[BEEF-vdW] Sc4Ir2Cu in No. 166: E_f = -0.7 eV atom⁻¹
[HISS] MgPt5 in No. 65: electronic DOS in a window of about ±0.2 eV centered on the Fermi energy = 0.461 states/eV per atom
[r²SCAN+rVV10] NbCoNiSi2 in No. 119: net magnetization = 0.2 Bohr magnetons per atom
[DFT-HSE06] Mg2Au4Se3S5 in P1: crystal density = 7.165 g cm⁻³, average nearest-neighbor distance = 2.411 Å, unit-cell edge length a = 6.820 Å, b lattice parameter = 6.832 Å, cell length c = 7.730 Å, average distance between Se and its 2 nearest neighbours = 2.472 Å
[DFT-PBEsol] Mg2SeTe in I-42d: total (electronic + ionic) dielectric constant = 8
[Stillinger-Weber (force field)] Cd4SSeTe2 in No. 160: single-crystal elastic constant C44 = 23.65 GPa, polycrystalline Poisson's ratio ν (Hill average) = 0.278, polycrystalline longitudinal sound velocity = 3.798 km/s, aggregate shear-wave velocity V_S = 2.106 km/s, elastic Debye temperature θ_D = 225.0 K
[optB88-vdW] eta-AuSn4 in Ccce, +0.8% uniaxial strain along [100]: electronic DOS in a window of about ±0.2 eV centered on the Fermi energy = 0.449 states/eV per atom
[PET-OMat-S (machine-learned potential)] Mg2Pb3 in No. 166: lowest zone-center optical phonon frequency (negative if imaginary) = 16.52 cm-1
[DFT-r2SCAN] Ga2AlBP4 in No. 38, -4.5% axial strain along [010] at fixed cross-section (remark: doubtful): total (electronic + ionic) dielectric constant = 11
[AM05] Pd2Cu3In3 in No. 189: electronic DOS in a window of about ±0.2 eV centered on the Fermi energy = 0.221 states/eV per atom
[DFT-HSE06] Ir3Pt in No. 123: mean atomic volume = 14 Å^3/atom
[DFT-r2SCAN] In2AlNSb2 in No. 119: crystal density = 5.553 g cm⁻³, average nearest-neighbor distance = 2.465 Å, unit-cell edge length a = 4.180 Å, cell length c = 17.60 Å, ⟨d_NN⟩ (Sb site, 4-fold coordination) = 2.701 Å
[DFT-HSE06] LaNiZnAl in No. 160: computed bandgap energy = 0.0 eV
[DFT (LDA)] YTaN2O in Fmm2: electron effective mass = 0.41 m₀
[DFT-PBEsol] HfIn2 in No. 123: electronic DOS in a window of about ±0.4 eV centered on the Fermi energy = 0.665 states/eV per atom
[G0W0+BSE] Ruddlesden-Popper Ba2SnO4 in I4/mmm: refractive index at 589 nm including excitonic effects = 2.079